First-principles data

We ran r2SCAN on monoclinic Cu2SiS3 (Cc) (remark: signs depend on the cell's orientation) and found that its Pockels tensor component r33 (electronic part) is 5.43 pm/V, its Pockels tensor component r11 (electronic part) is 4.06 pm/V, its Pockels tensor component r31 (electronic part) is -1.14 pm/V, its Pockels tensor component r42 (electronic part) is 1.84 pm/V, its Pockels tensor component r23 (electronic part) is 1.96 pm/V and its Pockels tensor component r51 (electronic part) is 0.71 pm/V.
We ran r2SCAN on MgCdZn2O4 (I-42m) and found that its cv at 298 K is 0.478 J g⁻¹ K⁻¹.
We ran r2SCAN on half-Heusler LuNiBi and found that its F_vib(50 K) is 23 meV atom⁻¹, its F_vib(100 K) is 17 meV atom⁻¹, its F_vib(200 K) is -7 meV atom⁻¹, its F_vib(298 K) is -43 meV atom⁻¹, its F_vib(600 K) is -196 meV atom⁻¹ and its F_vib(1000 K) is -460 meV atom⁻¹.
When electrons as charge carriers in CsAu3Se2 (P-3m1) is calculated with HSE06 + spin-orbit coupling, the thermopower at 600 K for a doping level of 1e+18 cm⁻³ is -610 μV K⁻¹, the thermopower at 600 K for a doping level of 1e+19 cm⁻³ is -413 μV K⁻¹, the thermopower at 600 K for a doping level of 1e+20 cm⁻³ is -224 μV K⁻¹ and the thermopower at 600 K for a doping level of 1e+21 cm⁻³ is -88 μV K⁻¹.
We ran r2SCAN on Y2Be2SiO7 (P-421m) and found that its highest polar LO phonon frequency is 1101 cm⁻¹.
We ran r2SCAN on La3BiO7 (Cmcm) and found that its αe is 2.55, its Eb (electron polaron) is 145 meV, its conduction-band polaron mass is 1.4 m_e, its Fröhlich polaron coupling constant for holes is 4.49, its polaronic binding energy of a hole is 268 meV and its mean longitudinal optical phonon energy is 55 meV.
When electrons as charge carriers in Ca6PtO8 (Fm-3m) is calculated with HSE06 + spin-orbit coupling, the maximum S²σ/τ at 300 K is 10 ×10¹⁰ W/(m K² s), the maximum S²σ/τ at 600 K is 25 ×10¹⁰ W/(m K² s) and the maximum S²σ/τ at 900 K is 38 ×10¹⁰ W/(m K² s).
We ran r2SCAN and PBEsol+U on MnCr2S4 (C2/m) and found that its high-frequency dielectric constant ε∞ is 10.6, its ε_ionic is 5.86, its refractive index n is 3.26, its birefringence Δn is 0.407, its reflectivity below the band gap is 0.281 and its electronic dipole polarizability is 22.2 Å³ per formula unit.
When D022 TaNi3 is calculated with r2SCAN, the phonon cutoff frequency is 265 cm⁻¹, the phonon band centre is 187 cm⁻¹, the first-moment Debye temperature is 359 K, the largest phonon DOS gap is 0 cm⁻¹, the vibrational energy at 0 K is 34.8 meV atom⁻¹ and the cv at 298 K is 0.260 J g⁻¹ K⁻¹.
We ran r2SCAN on double perovskite Ba2MgMoO6 and found that its highest polar LO phonon frequency is 703 cm⁻¹.
When spinel ZnSc2S4 (temp. 300 K) is calculated with r2SCAN, the phonon frequency below which 50% of the heat is carried is 42 cm⁻¹ and the phonon frequency below which 90% of the heat is carried is 131 cm⁻¹.
When CuV5O12 (C2) is calculated with PBEsol+U (remark: signs depend on the cell's orientation), the piezoelectric coefficient d14 is -0.8 pC/N, the piezoelectric coefficient d16 is 3.2 pC/N, the piezoelectric coefficient d21 is 3.6 pC/N, the piezoelectric coefficient d22 is -3.3 pC/N, the piezoelectric coefficient d23 is 1.1 pC/N and the piezoelectric coefficient d25 is -1.1 pC/N.